Calculated properties

wurtzite GaN containing 16.7 at.% scandium relative to total cations, (0001) film, biaxial strain ε = -1%, one quasi-random cation arrangement in a Ga₄₀Sc₈N₄₈ cell / r2SCAN+rVV10 / volume per cation site: 23.25 Å³ / c/a ratio: 1.634 / mean internal parameter u: 0.3771 / mean in-plane stress (positive if tensile): -3.9 GPa
wurtzite AlN containing 8.33 at.% lutetium relative to total cations, zero stress, one Al₄₄Lu₄N₄₈ SQS supercell, coherent switching path through the planar layered-hexagonal structure / r2SCAN+rVV10 / volume per cation site (at the transition state): 20.48 Å³ / c/a ratio (at the transition state): 1.291 / calculated band gap (at the transition state): 3.45 eV
HfO₂ in the orthorhombic Pbcn structure with 6.25% Ce substitution on the cation sublattice, film constrained in plane to the (001) net of the polar phase, biaxially strained by -3%, own lowest-energy orientation, alloy modeled by one Hf₃₀Ce₂O₆₄ SQS / r2SCAN+rVV10 / volume per cation site: 36.08 Å³ / mean in-plane stress (positive if tensile): -6.5 GPa
wurtzite AlN with Lu on 33.3% of the cation sites, (0001) film at +2% biaxial strain, one quasi-random Al32Lu16N48 cell, lowest unconstrained path found for polarization reversal in 48 formula units / r2SCAN+rVV10 / volume per cation site (at the transition state): 24.88 Å³ / c/a ratio (at the transition state): 1.491 / calculated band gap (at the transition state): 2.98 eV
Ca+Ta co-substituted GaN in the zinc blende structure (cation site fractions: Ca 4.17%, Ta 2.08%), fully relaxed, single Ga₄₅Ca₂TaN₄₈ SQS / r2SCAN+rVV10 / volume per cation site: 23.20 Å³
layered hexagonal (held flat) GaN with Yb on 8.33% of the cation sites, stress-free, one quasi-random Ga44Yb4N48 cell / r2SCAN+rVV10 / volume per cation site: 22.90 Å³ / c/a ratio: 1.397
polar orthorhombic (Pca21) ZrO₂ with Lu on 6.25% of the cation sites and compensating vacancies on 1.56% of the O sites, (001) film, biaxial strain ε = +2%, one quasi-random cation arrangement in a Zr₃₀Lu₂O₆₃ cell / r2SCAN+rVV10 / volume per cation site: 35.10 Å³ / mean polar displacement of the anions from their fluorite sites: 0.250 Å / mean in-plane stress (positive if tensile): 7.8 GPa
wurtzite GaN with Mg on 12.5% of the cation sites and Hf on 12.5% of the cation sites, stress-free, one quasi-random Ga36Mg6Hf6N48 cell / r2SCAN+rVV10 / volume per cation site: 23.85 Å³ / c/a ratio: 1.596 / mean internal parameter u: 0.3823